First-principles data

* ZrO2:Gd (6.25 cat%) in the monoclinic P21/c phase with compensating V_O on 1.56% of sites, on a (111) polar-phase template at +2% epitaxial strain, in its own energetically favored orientation, one Zr30Gd2O63 quasirandom configuration: LDA (remark: not checked against measurements) shortest edge of the pseudocubic cell 4.961 Å, middle edge of the pseudocubic cell 5.093 Å, longest edge of the pseudocubic cell 5.310 Å
* clean W(110) surface, reaction C4H9* + H2 → C4H10 + H* at a full inhibitor layer of butanethiol (bound by BuSH → C4H9* + S* + ½ H2; 2.7 per nm²), cell footprint 1.48 nm²: optB88-vdW//r2SCAN+rVV10 (remark: r2SCAN+rVV10 missed its lab check on layers' densities and losses; a higher saddle may lie on the way) activation barrier (from the adsorbed state) 0.18 eV, transition-state energy (relative to the separated reactants) 0.07 eV, largest barrier from a minimum on the path itself 1.06 eV
* MgO [Fm-3m], S on O's site, neutral, 1e20 defects/cm³, 300 K, relaxation-time approximation: r2SCAN + T-matrix and Boltzmann transport (remark: this method missed its lab check) phonon frequency (below which 50% of the heat is carried) 5.5 THz, phonon mean free path (below which 50% of the heat is carried) 40 nm
* gas-phase dissociation ZrCl4(thf)⁺ → ZrCl4 + THF⁺, thf: tetrahydrofuran: ωB97M-V//ωB97X-D3(BJ) (remark: not checked against measurements) dissociation energy at 0 K 0.55 eV
* HfO2 [Pca2_1], diffusion of interstitial K, path: the lowest for long-range travel along one line, charge +1: PBEsol (remark: not checked against measurements) migration barrier 1.52 eV
* perovskite CaTiO3 with 2 substitutional N_O and 1 V_O in 8 formula units, stress-free P1 structure, lowest-energy arrangement identified: PBEsol (remark: not checked against measurements) calculated band gap 1.77 eV
* the gas-phase dissociation MoClI⁻ → MoCl⁻ + I: ωB97M-V//ωB97X-D3(BJ) (remark: not checked against measurements; a ground state's spin is unsure) dissociation energy at 0 K 4.08 eV
* Er in place of Li at the 180° domain wall on (11-20) in R3c LiNbO3, the Y wall, charge +2, defect at (0.25, 0.25, 0.25) of the non-polar parent's rhombohedral cell, one defect per 82 Å² of wall: r2SCAN+rVV10 (remark: not checked against measurements) barrier for the same area of wall without the defect 0.212 eV
* Sn(NMe2)4 adsorbed on Si(100)-(2×1), with one H on each dimer atom, coverage 0.85 per nm², reacted: split into SnC6H18N3 (on Si) and C2H6N (on Si), 1 Sn-N bond opened: ωB97M-V//r2SCAN+rVV10 (remark: not checked against measurements; other products may be lower) reactive adsorption energy from the gas (negative if exothermic) -1.40 eV
* the aqueous cleavage of the Al-O bond of AlF2(H2O)-OAl(OH)2(H2O) (a cluster model of Al2O3) by OH⁻, 3 further explicit waters, etchant at 1 mol/L, hydrolysis: PBE0-D3(BJ)/SMD//B3LYP-D4 (remark: this method missed its lab check; the change with temperature is unreliable; the metal has fewer neighbors than in many solids, so may react far more easily than its film; the metal may hold too few waters; ωB97M-V's barriers on metals are below measured ones; forms with a further bridge, which can be much lower, were left out) log10 of the Eyring rate per bond in s⁻¹ (80 °C, 1 mol/L of etchant) 9.8
* (In, W) co-doped rutile TiO2 with 2 In and 1 W on Ti sites in 8 formula units, lowest-energy ordering found, stress-free Imm2 structure, ideal rutile setting with a ≤ b: r2SCAN+rVV10 (remark: not checked against measurements) lattice constant a 4.703 Å, lattice constant b 4.703 Å, lattice constant c 3.054 Å, volume per formula unit 33.74 Å³, largest deviation of a cell angle from 90° 2.3 degrees
* B1-phase GaN with Zn occupying 4.17% and Hf occupying 4.17% of cation sites, σ = 0, single SQS configuration, Ga44Zn2Hf2N48: r²SCAN (remark: not checked against measurements) lattice constant a 4.243 Å
* gas-phase reaction HfI4 + SiF(OSiH3)3 → HfFI3 + SiI(OSiH3)3, second reactant: a molecular model of a fluoride; surface modeled: silica: CCSD(T)//ωB97X-D3(BJ) (remark: not checked against measurements) reaction enthalpy at 298 K 46.4 kJ/mol
* ZrP [Fm-3m], r2SCAN structure: LAK mean Fermi velocity 8.84 ×10⁵ m/s
* substitutional N at the O site in a-InGaZnO with In:Ga:Zn = 2:1:2, O site originally coordinated by two Zn at 1.93 and 1.93 Å and two In at 2.16 and 2.22 Å: HISS (remark: a learned potential made the glass; not checked against measurements, and a related check on crystals missed; one site in one model) transition level below conduction band (+1/-1) 1.50 eV, transition level above valence band (+1/-1) 1.73 eV
* gas-phase reaction Bi(SH)3 → Bi(SH)2 + SH: ωB97M-V//PBE0-D3(BJ) (remark: not checked against measurements) bond dissociation enthalpy at 298 K 220.5 kJ/mol, Gibbs energy of reaction at 298 K and 1 bar 177 kJ/mol, Gibbs energy of reaction at 500 K and 1 bar 147 kJ/mol, Gibbs energy of reaction at 700 K and 1 bar 118 kJ/mol